{"formula": "orthorhombic SnSi2Ge3", "sg": "C2221", "xc": "revPBE", "ΔEf [eV atom⁻¹]": 0.06}
{"formula": "SnGeSe4", "case": "2D slab", "xc": "GGA-PBEsol", "remark": "doubtful: the gap is so narrow that the bands may be inverted", "hole eff. mass (directional harmonic avg.) [m₀]": 0.339}